Formula, Space group, System, Method, Barrier to splitting adsorbed H2O in RPBE [eV], Barrier to splitting gaseous H2O in RPBE [eV], Energy of H2O's fragments side by side in RPBE [eV], Transition-state energy for splitting H2O in RPBE [eV], Adsorption energy of whole H2O in RPBE [eV]
ReFeP, Pnma, (210) surface, RPBE, 0.74, 0.34, -1.23, 0.34, -0.39